Simulation summary

rhombohedral AlF₃, In-for-Al substitution | r²SCAN | closest indium–fluorine distance, charge state 0 2.03 Å | In dopant offset from the lattice site at q = 0 0.01 Å | closest indium–fluorine distance, charge state -1 2.18 Å | In dopant offset from the lattice site at q = -1 0.24 Å | closest indium–fluorine distance, charge state -2 2.20 Å | In dopant offset from the lattice site at q = -2 0.67 Å
CaF2 in Fm-3m, In on Ca's site | DD-RSH-CAM | closest indium–fluorine distance, charge state +1 2.19 Å | In dopant offset from the lattice site at q = +1 0.00 Å | closest indium–fluorine distance, charge state -1 2.63 Å | In dopant offset from the lattice site at q = -1 0.00 Å | closest indium–fluorine distance, charge state -3 2.56 Å | In dopant offset from the lattice site at q = -3 0.62 Å